DFT results

bare monoclinic-phase HfO₂ (-111) substrate, surface O atom (bonded to H and 2 Hf; 0.1 Å above the adsorbate-free surface's top heavy atom) beside reacted benzotriazole (split into C6H4N3 (on Hf) and H (on O)), surface concentration Γ = 0.76 nm⁻² by PBEsol ΔSCF on r2SCAN+rVV10 geometries (remark: its lab check passed, but had no case like this; other products may be lower) → core-level O 1s binding energy (from the vacuum level of the adsorbate-free surface, calibrated to one measured line) 537.01 eV, core-level O 1s binding-energy shift (relative to the substrate's own line) 1.36 eV
hydroxylated monoclinic ZrO₂ (-111) facet with 4.5 μ-OH groups per nm², O atom (bonded to C and Si) of intact adsorbed Si(OEt)4, surface concentration Γ = 0.75 nm⁻² by HSE06 ΔSCF on r2SCAN+rVV10 geometries (remark: its lab check passed, but had no case like this; a bond of the surface opens) → core-level O 1s binding energy (from the vacuum level of the adsorbate-free surface, calibrated to one measured line) 536.78 eV, core-level O 1s binding-energy shift (relative to the substrate's own line) 2.14 eV